Q: What does DFT (PBEsol) give for Cd1 F6 Rb1 Sc1 (P312)?
A: The total (electronic + ionic) dielectric constant is 6.1.

Task: estimate the SG4 result for 9R-zinc sulphide.
Answer: total (electronic + ionic) dielectric constant 8.9
In experiments on ZnS (ZnS type), the static permittivity is 8.3.

Task: estimate the r²SCAN+D3(BJ) result for H4 S1 Y2 (R-3m).
Answer: total (electronic + ionic) dielectric constant 15.7

Q: What does DFT (PBEsol) give for Cs3KAu2AsP (Pm) (+1% biaxial strain in the (001) plane) (remark: doubtful)?
A: The total (electronic + ionic) dielectric constant is 15.0.

Task: estimate the r2SCAN meta-GGA result for Al1 In3 P4 (I-42m) (ε_biax = -1.6% in the (100) plane).
Answer: total (electronic + ionic) dielectric constant 11.6

Task: estimate the DFT (PBEsol) result for Mg2Zn3S2SeTe2 (Cm) (remark: doubtful).
Answer: total (electronic + ionic) dielectric constant 9.6

Task: estimate the DFT (PBEsol) result for Cs2 Ge1 Hg1 S4 (C2) (in the Cs2HgSnS4 lattice).
Answer: total (electronic + ionic) dielectric constant 13.5

Q: What does r2SCAN meta-GGA give for Na1 Nb2 O6 Rb1 (Pm) (in the KNaNb2O6 lattice)?
A: The total (electronic + ionic) dielectric constant is 313.4.